{"formula": "SiAsS", "sg": "P-1", "xc": "rev-vdW-DF2", "mean electron effective mass [electron masses]": 0.43}
{"formula": "NbCoTe2 (niobium cobalt telluride)", "sg": "P3m1", "xc": "r2SCAN+D3(BJ)", "mean electron effective mass [electron masses]": 0.84}
{"formula": "Li2Y2IBr7", "sg": "Cm", "xc": "r2SCAN+D3(BJ)", "remark": "doubtful", "mean electron effective mass [electron masses]": 0.98}
{"formula": "IrGeSe", "sg": "P21", "xc": "r2SCAN", "mean electron effective mass [electron masses]": 1.13}
{"formula": "Al6P2As3Sb", "sg": "Pmm2", "xc": "PBEsol", "remark": "doubtful", "mean electron effective mass [electron masses]": 0.31}
{"formula": "BaSrAg2Au2Sn2Se8", "sg": "P2", "xc": "LDA", "mean electron effective mass [electron masses]": 0.30}
{"formula": "CsRbPdSe2", "sg": "C2/m", "xc": "r2SCAN", "mean electron effective mass [electron masses]": 0.80}
{"formula": "Cd4HgS4Te", "sg": "Imm2", "xc": "r2SCAN", "mean electron effective mass [electron masses]": 0.10}
{"formula": "Bi5SbTe4S5", "sg": "Cm", "xc": "rev-vdW-DF2", "remark": "doubtful: the gap is so narrow that the bands may be inverted", "mean electron effective mass [electron masses]": 0.14}
{"formula": "BaMgAsH", "sg": "P3m1", "xc": "TASK", "mean electron effective mass [electron masses]": 0.43}
{"formula": "C3NH5Br", "sg": "P-1", "xc": "LDA", "remark": "doubtful: it relaxed to a cell whose proportions differ from the given one's by over 8%", "mean electron effective mass [electron masses]": 2.24}
{"formula": "InGa4P4Sb", "sg": "Imm2", "xc": "r2SCAN+SOC", "remark": "doubtful", "mean electron effective mass [electron masses]": 0.09}
{"formula": "Hg3InGa2Te3I3", "sg": "P31m", "xc": "SCAN+rVV10", "mean electron effective mass [electron masses]": 0.12}
{"formula": "Na2TeF6", "sg": "P312", "xc": "WC", "mean electron effective mass [electron masses]": 1.92}
{"formula": "Ti2N2O", "sg": "Cmc21", "xc": "TM", "mean electron effective mass [electron masses]": 0.92}
{"formula": "RuSeTe", "sg": "P21/c", "xc": "HSE06", "mean electron effective mass [electron masses]": 0.56}
{"formula": "Sn2PtSe6 (tin platinum selenide)", "sg": "P-31m", "xc": "r2SCAN+rVV10", "mean electron effective mass [electron masses]": 0.49}
{"formula": "MgTiIrGa intermetallic", "sg": "F-43m", "xc": "LDA", "mean electron effective mass [electron masses]": 0.89}
{"formula": "In2Po5", "sg": "C2/m", "case": "2D sheet, 2 monolayers", "xc": "LDA", "mean electron effective mass [electron masses]": 0.15}
{"formula": "CrAsTe", "sg": "P213", "xc": "PBEsol", "mean electron effective mass [electron masses]": 0.35}
{"formula": "PbZrO3 (lead zirconium oxide)", "sg": "R-3", "xc": "r2SCAN", "mean electron effective mass [electron masses]": 1.00}
{"formula": "Rb2CaCl2I2", "sg": "I4/mmm", "xc": "r2SCAN+SOC", "mean electron effective mass [electron masses]": 0.36}
{"formula": "lonsdaleite (C)", "experiment": "C (diamond, Fd-3m): electron mass = 0.386 m_e (single crystal, conductivity, time-resolved cyclotron resonance)", "xc": "r2SCAN", "mean electron effective mass [electron masses]": 0.37}
{"formula": "Mg2Sn2GeO8", "sg": "C2/m", "xc": "PBEsol", "mean electron effective mass [electron masses]": 0.29}
{"formula": "Ge4Te3SSe4", "sg": "P1", "xc": "r2SCAN+D3(BJ)", "mean electron effective mass [electron masses]": 0.68}
{"formula": "Ge6SnSe8", "sg": "R-3", "xc": "LDA", "mean electron effective mass [electron masses]": 0.81}
{"formula": "Sc3InCr2O12", "sg": "Amm2", "xc": "LAK", "mean electron effective mass [electron masses]": 1.52}
{"formula": "LaPtSbO6", "sg": "P312", "xc": "r2SCAN+rVV10", "mean electron effective mass [electron masses]": 2.89}
{"formula": "MnGa2O4 (manganese gallium oxide)", "sg": "C2/m", "xc": "BEEF-vdW", "remark": "not the ground state", "mean electron effective mass [electron masses]": 0.29}
{"formula": "Rb2GeBr2I2", "sg": "I4/mmm", "xc": "r2SCAN", "mean electron effective mass [electron masses]": 0.19}
{"formula": "ZnSiP2", "sg": "C2", "experiment": "ZnSiP2 (I-42d): electron mass = 0.11 m_e (300 K, Hall effect)", "xc": "r2SCAN", "mean electron effective mass [electron masses]": 0.38}
{"formula": "Cs2BaCd2Se4 (cesium barium cadmium selenide)", "sg": "C2/m", "xc": "PBEsol", "mean electron effective mass [electron masses]": 0.22}